Simulation summary

| formula | case | functional | remark | +2/0 CTL referenced to the 4H-SiC VBM [eV] | +1/0 CTL referenced to the 4H-SiC VBM [eV] |
|---|---|---|---|---|---|
| V_O near the SiO2/4H-SiC(1-100) interface | layer: amorphous SiO2, distance from interface 1: 2.0 Å, bonded atoms: 2 Si | HISS | one site in one model; one charge is only metastable; a nearby site is lower; a lower state of another sort isn't counted; the same calculation in HSE06 missed its lab check | -0.12 | -0.42 |